Simulation summary

[RPBE] tetragonal LuFe2Si2 (lutetium iron silicide) in I4/mmm, (001)-oriented surface (remark: on (001), nearest to Lu and Si): DFT-RPBE NH3 dissociation barrier starting from the gas-phase molecule = 0.02 eV, RPBE energy barrier for NH3 dissociation from the molecularly adsorbed state = 0.75 eV, NH3 dissociation TS energy (RPBE) = 0.02 eV, RPBE energy of NH3 fragments coadsorbed on neighboring sites = -0.66 eV
[RPBE] orthorhombic BaLa3Al4Ge2 (barium lanthanum aluminum germanide) in Amm2, (001)-oriented surface: DFT-RPBE NH3 dissociation barrier starting from the gas-phase molecule = 0.51 eV, RPBE energy barrier for NH3 dissociation from the molecularly adsorbed state = 0.95 eV, NH3 dissociation TS energy (RPBE) = 0.51 eV, RPBE molecular adsorption energy of NH3 = -0.43 eV, RPBE energy of NH3 fragments coadsorbed on neighboring sites = -0.78 eV
[RPBE] cubic Ba2ZnSb (barium zinc antimonide) in Fm-3m, (111)-oriented surface: DFT-RPBE NH3 dissociation barrier starting from the gas-phase molecule = 0.89 eV, RPBE energy barrier for NH3 dissociation from the molecularly adsorbed state = 1.34 eV, NH3 dissociation TS energy (RPBE) = 0.89 eV, RPBE molecular adsorption energy of NH3 = -0.46 eV, RPBE energy of NH3 fragments coadsorbed on neighboring sites = -0.68 eV
[RPBE] Na2Au in I4/mcm, (110) surface: DFT-RPBE NH3 dissociation barrier starting from the gas-phase molecule = 0.91 eV, RPBE energy barrier for NH3 dissociation from the molecularly adsorbed state = 1.31 eV, NH3 dissociation TS energy (RPBE) = 0.91 eV, RPBE molecular adsorption energy of NH3 = -0.40 eV, RPBE energy of NH3 fragments coadsorbed on neighboring sites = 0.28 eV
[RPBE] orthorhombic intermetallic LuGa2(103) surface in Imma: DFT-RPBE NH3 dissociation barrier starting from the gas-phase molecule = 0.21 eV, RPBE energy barrier for NH3 dissociation from the molecularly adsorbed state = 1.04 eV, NH3 dissociation TS energy (RPBE) = 0.21 eV, RPBE molecular adsorption energy of NH3 = -0.82 eV, RPBE energy of NH3 fragments coadsorbed on neighboring sites = -0.92 eV
[RPBE] NaLi2Au in Fm-3m, (111) surface: DFT-RPBE NH3 dissociation barrier starting from the gas-phase molecule = 1.06 eV, RPBE energy barrier for NH3 dissociation from the molecularly adsorbed state = 1.41 eV, NH3 dissociation TS energy (RPBE) = 1.06 eV, RPBE molecular adsorption energy of NH3 = -0.35 eV, RPBE energy of NH3 fragments coadsorbed on neighboring sites = 0.15 eV
[RPBE] tetragonal intermetallic Ba2Zn(001) surface in I4/mmm: DFT-RPBE NH3 dissociation barrier starting from the gas-phase molecule = 0.85 eV, RPBE energy barrier for NH3 dissociation from the molecularly adsorbed state = 1.25 eV, NH3 dissociation TS energy (RPBE) = 0.85 eV, RPBE molecular adsorption energy of NH3 = -0.40 eV, RPBE energy of NH3 fragments coadsorbed on neighboring sites = -0.89 eV
[RPBE] hexagonal BaAlSi (barium aluminum silicide) in P-6m2, (10-11)-oriented surface: DFT-RPBE NH3 dissociation barrier starting from the gas-phase molecule = 0.48 eV, RPBE energy barrier for NH3 dissociation from the molecularly adsorbed state = 0.95 eV, NH3 dissociation TS energy (RPBE) = 0.48 eV, RPBE molecular adsorption energy of NH3 = -0.48 eV, RPBE energy of NH3 fragments coadsorbed on neighboring sites = -0.49 eV
[RPBE] tetragonal LaMn2Si2 (lanthanum manganese silicide) in I4/mmm, (001)-oriented surface: DFT-RPBE NH3 dissociation barrier starting from the gas-phase molecule = 0.49 eV, RPBE energy barrier for NH3 dissociation from the molecularly adsorbed state = 0.95 eV, NH3 dissociation TS energy (RPBE) = 0.49 eV, RPBE molecular adsorption energy of NH3 = -0.47 eV, RPBE energy of NH3 fragments coadsorbed on neighboring sites = -0.85 eV
[RPBE] tetragonal B2C2Tm(001) surface in P4/mbm: DFT-RPBE NH3 dissociation barrier starting from the gas-phase molecule = 0.01 eV, RPBE energy barrier for NH3 dissociation from the molecularly adsorbed state = 1.05 eV, NH3 dissociation TS energy (RPBE) = 0.01 eV, RPBE molecular adsorption energy of NH3 = -1.04 eV
[RPBE] TiCuGe2 in P4/nmm, (112) surface (remark: on (112), nearest to Cu and Ti): DFT-RPBE NH3 dissociation barrier starting from the gas-phase molecule = 0.28 eV, RPBE energy barrier for NH3 dissociation from the molecularly adsorbed state = 1.07 eV, NH3 dissociation TS energy (RPBE) = 0.28 eV, RPBE energy of NH3 fragments coadsorbed on neighboring sites = -0.56 eV
[RPBE] NaCl-type ErP(100) surface: DFT-RPBE NH3 dissociation barrier starting from the gas-phase molecule = 0.76 eV, RPBE energy barrier for NH3 dissociation from the molecularly adsorbed state = 1.32 eV, NH3 dissociation TS energy (RPBE) = 0.76 eV, RPBE molecular adsorption energy of NH3 = -0.56 eV, RPBE energy of NH3 fragments coadsorbed on neighboring sites = 0.75 eV